First-principles data

According to r2SCAN+rVV10, a substrate-free HfO2 film 6 cation layers thick, cut parallel to the (-111) plane of the monoclinic P21/c crystal (La-doped in the top cation layer, 2 La on Hf sites and 1 oxygen vacancy per 44 Å², unpassivated) (remark: not checked against measurements) has a mean change on doping in the bond vectors of cation layer 1, counted from the face near the dopants of 0.55 Å, a mean change on doping in the bond vectors of cation layer 2, counted from the face near the dopants of 0.09 Å, a mean change on doping in the bond vectors of cation layer 3, counted from the face near the dopants of 0.02 Å, a mean change on doping in the bond vectors of cation layer 4, counted from the face near the dopants of 0.01 Å, a mean change on doping in the bond vectors of cation layer 5, counted from the face near the dopants of 0.01 Å and a mean change on doping in the bond vectors of cation layer 6, counted from the face near the dopants of 0.00 Å.